First-principles data

Ga hopping along Si⁰-Si²⁺-O at a Si(110)/SiO2 interface, model A (entry 40: Si-Si 2.33 Å, Si-O-Si 145°) by HSE06 → energy of formation relative to the atom in the silicon crystal 2.34 eV, total-energy change for the migration step -0.610 eV, migration barrier 0.2 eV
Si hopping along O-Si⁴⁺-O in amorphous SiO2, model A (around 40: Si-O-Si 128° and 128°) by PET-MAD (a learned potential) → energy of formation relative to the atom in the silicon crystal 4.66 eV
S hopping along O-Si⁴⁺-S(for O) in amorphous SiO2, model B (around 70: Si-O-Si 132° and 141°) by HSE06 (CP2K, on relaxed structures, arrangements: 3) → energy of formation relative to the atom in the silicon crystal 1.30 eV
B hopping along Si³⁺-O-Ge(for Si⁴⁺) at a Si(110)/SiO2 interface, model E (across 2: Si-O-Si 121°) by HSE06 → energy of formation relative to the atom in the silicon crystal 2.56 eV, total-energy change for the migration step -0.920 eV
one boron atom migrating via the Si⁰–Si⁺¹–O pathway (entry 29, with a 2.37 Å Si–Si bond and a 141° Si–O–Si angle) at the model A interface between (001) silicon and SiO2 at a strain of -1.2% by r2SCAN (VASP, relaxed, arrangements: 3, repeats: 2x1x1) → energy of formation relative to the atom in the silicon crystal 3.20 eV
Se hopping along Si⁴⁺-O-Si⁴⁺ in amorphous SiO2, model B (across 16: Si-O-Si 130°) at -2.1% strain by HSE06 → energy of formation relative to the atom in the silicon crystal 0.59 eV, total-energy change for the migration step 0.02 eV, migration barrier 1.00 eV
P migration along the Si⁰–Si²⁺–O path at the Si(111)/SiO2 interface under -3.1% strain (model A, entry 60, Si–Si distance 2.39 Å, Si–O–Si angle 147°) by HSE06 → energy of formation relative to the atom in the silicon crystal 1.07 eV, total-energy change for the migration step 1.90 eV, migration barrier 1.90 eV
a-SiO2 model C O diffusion step at site 1 (path O-Si⁴⁺-O, Si-O-Si 109°/131°) by HSE06 → energy of formation relative to the atom in the silicon crystal 3.81 eV, total-energy change for the migration step 0.320 eV, migration barrier 2.10 eV
C jump along Si⁰–Si³⁺–O at Si(110)/SiO2 (model G, entry 17, r_Si–Si = 2.33 Å, θ_Si–O–Si = 136°) by HSE06 (VASP, on relaxed structures, repeats: 1x2x1) → energy of formation relative to the atom in the silicon crystal 0.59 eV
C hopping along NH(for O)-Si⁴⁺-O at a Si(110)/SiO2 interface, model B (around 17: Si-O-Si 136° and 130°) at -3.5% strain by HSE06 (CP2K, on a learned potential's structure) → energy of formation relative to the atom in the silicon crystal 2.81 eV
platinum diffusion step along Si(2+)-O-Si(4+) at the SiO2-on-Si(110) interface with +2.0% applied strain (model D, across 30, Si-O-Si angle 163 degrees) by HSE06 (VASP, on a learned potential's structure, mesh: 2) → energy of formation relative to the atom in the silicon crystal 2.06 eV
Ge hop along O–Sn_Si–O at Si(110)/SiO2 (model A, site 24, Sn at the Si⁴⁺ position, θ(Si–O–Si) = 143°, 150°) at strain ε = +4.0% by HSE06 → energy of formation relative to the atom in the silicon crystal 1.95 eV